Task: estimate the DFT (PBEsol) result for BaCrO4 (I41/amd).
Answer: elastic stiffness constant C<sub>11</sub> 97.01 GPa, elastic stiffness constant C<sub>12</sub> 13.18 GPa, elastic stiffness constant C<sub>13</sub> 35.03 GPa, elastic stiffness constant C<sub>33</sub> 166.7 GPa and elastic stiffness constant C<sub>44</sub> 16.35 GPa

Task: estimate the PET-MAD-S 1.6 (machine-learned potential) result for Au2In2BiSb (P-4m2).
Answer: elastic stiffness constant C<sub>11</sub> 76.58 GPa, elastic stiffness constant C<sub>12</sub> 73.81 GPa, elastic stiffness constant C<sub>13</sub> 56.46 GPa, elastic stiffness constant C<sub>33</sub> 87.94 GPa and elastic stiffness constant C<sub>44</sub> -0.77 GPa

Q: What does SevenNet-l3i5+D3(BJ) (machine-learned potential) give for Sr<sub>2</sub>YSbO<sub>6</sub> (R-3, #148) (remark: doubtful: the cell is unstable against strain in DFT)?
A: The elastic stiffness constant C<sub>11</sub> is 229.1 GPa, the elastic stiffness constant C<sub>12</sub> is 116.9 GPa, the elastic stiffness constant C<sub>13</sub> is 84.27 GPa, the elastic stiffness constant C<sub>33</sub> is 202.1 GPa and the elastic stiffness constant C<sub>44</sub> is 17.02 GPa.

Task: estimate the PET-OMat-S (machine-learned potential) result for intermetallic Ni<sub>3</sub>CuAl<sub>2</sub> (P4/mmm, #123).
Answer: elastic stiffness constant C<sub>11</sub> 169.2 GPa, elastic stiffness constant C<sub>12</sub> 172.9 GPa, elastic stiffness constant C<sub>13</sub> 141.2 GPa, elastic stiffness constant C<sub>33</sub> 222.3 GPa and elastic stiffness constant C<sub>44</sub> 110.8 GPa

Task: estimate the SevenNet-l3i5 (machine-learned potential) result for intermetallic ScAu<sub>2</sub>Zn<sub>2</sub>Ga (P-3m1, #164).
Answer: elastic stiffness constant C<sub>11</sub> 117.5 GPa, elastic stiffness constant C<sub>12</sub> 93.78 GPa, elastic stiffness constant C<sub>13</sub> 63.48 GPa, elastic stiffness constant C<sub>33</sub> 96.56 GPa and elastic stiffness constant C<sub>44</sub> -3.04 GPa

Task: estimate the DFT (PBEsol) result for intermetallic Ba<sub>2</sub>SnBi<sub>2</sub> (P4/mbm, #127) (remark: doubtful: the cell is unstable against strain in DFT).
Answer: elastic stiffness constant C<sub>11</sub> 19.03 GPa, elastic stiffness constant C<sub>12</sub> 61.26 GPa, elastic stiffness constant C<sub>13</sub> 24.27 GPa, elastic stiffness constant C<sub>33</sub> 63.00 GPa and elastic stiffness constant C<sub>44</sub> 20.43 GPa

Task: estimate the DFT (PBEsol) result for the cesium mercury fluoride Cs<sub>2</sub>HgF<sub>6</sub> (Fm-3m, #225).
Answer: elastic stiffness constant C<sub>11</sub> 10.73 GPa, elastic stiffness constant C<sub>12</sub> 16.08 GPa and elastic stiffness constant C<sub>44</sub> 5.31 GPa

Q: What does DFT (PBEsol) give for the silver tin antimonide AgSnSb (F-43m, #216)?
A: The elastic stiffness constant C<sub>11</sub> is 96.09 GPa, the elastic stiffness constant C<sub>12</sub> is 53.39 GPa and the elastic stiffness constant C<sub>44</sub> is 0.13 GPa.

Q: What does SevenNet-0 (machine-learned potential) give for intermetallic LaPdZnGa<sub>2</sub> (I-4m2, #119)?
A: The elastic stiffness constant C<sub>11</sub> is 106.1 GPa, the elastic stiffness constant C<sub>12</sub> is 64.98 GPa, the elastic stiffness constant C<sub>13</sub> is 78.81 GPa, the elastic stiffness constant C<sub>33</sub> is 98.20 GPa and the elastic stiffness constant C<sub>44</sub> is -17.64 GPa.

Q: What does PET-MAD-S 1.6 (machine-learned potential) give for Nb<sub>4</sub>SbSe<sub>8</sub> (F-43m, #216)?
A: The elastic stiffness constant C<sub>11</sub> is 65.12 GPa, the elastic stiffness constant C<sub>12</sub> is 47.54 GPa and the elastic stiffness constant C<sub>44</sub> is -89.79 GPa.

Task: estimate the SevenNet-0 (machine-learned potential) result for intermetallic Ni<sub>2</sub>Ag<sub>2</sub>In<sub>5</sub>Bi (P3m1, #156).
Answer: elastic stiffness constant C<sub>11</sub> 73.28 GPa, elastic stiffness constant C<sub>12</sub> 65.12 GPa, elastic stiffness constant C<sub>13</sub> 47.51 GPa, elastic stiffness constant C<sub>33</sub> 67.01 GPa and elastic stiffness constant C<sub>44</sub> 5.38 GPa

Task: estimate the PET-OMAD-S (machine-learned potential) result for LaZnAsN (P6<sub>3</sub>mc, #186).
Answer: elastic stiffness constant C<sub>11</sub> 89.34 GPa, elastic stiffness constant C<sub>12</sub> 94.38 GPa, elastic stiffness constant C<sub>13</sub> 50.17 GPa, elastic stiffness constant C<sub>33</sub> 50.71 GPa and elastic stiffness constant C<sub>44</sub> 24.17 GPa